| Crystal | Symmetry | System | Theory | Result |
|---|---|---|---|---|
| PtS8Se2Sn4 | Cm, no. 8 | - | rVV10 | bulk modulus 37 GPa |
| LaPt4Zn2Al | R-3m | (10-10) surface, 6.2 Å film | HSE06 hybrid DFT | density of states within about 0.2 eV of the Fermi level 0.331 states/eV per atom |
| Cd2HgSSe2(110) slab | Cmc21, no. 36 | 12.8 Å slab | HSE06 hybrid DFT | ionization energy 6.26 eV |
| Zr2CoGe | Pmc21 | - | PET-OMat-S (machine-learned potential) | shear modulus (Hill average) 61.52 GPa; Young's modulus (Hill average) 159.8 GPa; Poisson's ratio (Hill average) 0.298; longitudinal speed of sound in a polycrystal 5.413 km/s; transverse speed of sound in a polycrystal 2.902 km/s; elastic Debye temperature 369.2 K |